Computed values

formula & symmetry & theory & resistivity times mean free path along worst axis [×10⁻¹⁶ Ω m²] & spin polarisation of current [%] \\
\hline
Pt2RhFe & Cmmm, #65 & r²SCAN & 8.32 & 18 \\